First-principles data

crystal; case; theory; remark; reacting Si-H distance at the transition state [Å]; reacting Si-W distance at the transition state [Å]; reacting H-W distance at the transition state [Å]
bare W(110); "reaction SiH2(NEt2)2 → SiH(NEt2)2* + H* (SiH2(NEt2)2 = bis(diethylamino)silane) at a full inhibitor layer of butanethiol (bound by BuSH → C4H9* + S* + ½ H2; 2.7 per nm²), 1.48 nm² cell"; r2SCAN+rVV10; the inhibitors move aside, over an unknown barrier; 1.82; 2.57; 1.79